Computed values

With r²SCAN, we obtain for a He interstitial in monoclinic BaHf6N9Rb in C2 a binding energy of one added He atom of -0.12 eV, a volume that one added He atom takes up of 0.6 Å³ and a change of the cell's net moment with one He atom added of 0.00 μB.